Simulation summary

With r²SCAN, we obtain for Hf4CoSi [P4/mcc] an E_form of -0.45 eV atom⁻¹.

With r²SCAN, we obtain for Ni2AuGa [P4/mmm] an E_form of -0.19 eV atom⁻¹.

Calculations on Y3Au2Ga7 [Cmmm] with r²SCAN yield an E_form of -0.65 eV atom⁻¹.

With r²SCAN, we obtain for hexagonal Ba3Ga5 [No. 194] an E_form of -0.52 eV atom⁻¹.

Calculations on ScTi5Ru6 [Immm] with r²SCAN yield an E_form of -0.81 eV atom⁻¹.

Calculations on tetragonal CaFeIrSi2 [No. 119] with r²SCAN yield an E_form of -0.68 eV atom⁻¹.

With r²SCAN, we obtain for orthorhombic Gd3BS6 [No. 36] an E_form of -1.85 eV atom⁻¹.

With r²SCAN, we obtain for Zr5PtSb3 [P63/mcm] an E_form of -0.92 eV atom⁻¹.

With r²SCAN, we obtain for tetragonal ZrTa2Ru3 [No. 123] an E_form of -0.48 eV atom⁻¹.

With r²SCAN, we obtain for monoclinic MoSb2S [No. 12] an E_form of -0.40 eV atom⁻¹.

Calculations on orthorhombic Ti12Sb3Te [No. 47] with r²SCAN yield an E_form of -0.43 eV atom⁻¹.

With r²SCAN+rVV10, we obtain for In2Zr3Te6 [C2/m] an E_form of -0.81 eV atom⁻¹.

Calculations on tetragonal LaAu8Zn4 [No. 139] with r²SCAN yield an E_form of -0.40 eV atom⁻¹.

Calculations on triclinic U2I6Br [No. 1] with r²SCAN+U yield an E_form of -1.20 eV atom⁻¹.

With r²SCAN, we obtain for monoclinic FeAsTe [No. 4] an E_form of -0.04 eV atom⁻¹.

With r²SCAN, we obtain for orthorhombic Ba2In3Ge [No. 25] an E_form of -0.60 eV atom⁻¹.